Computed values

| Crystal | Symmetry | Method | C44 [GPa] | C55 [GPa] | C66 [GPa] | C14 [GPa] | C15 [GPa] | C16 [GPa] |
|---|---|---|---|---|---|---|---|---|
| K$_{4}$Ni(N$_{3}$)$_{6}$·2H$_{2}$O | P-1, triclinic | r2SCAN | 4.1 | 6.4 | 11.2 | -2.2 | 0.6 | 0.3 |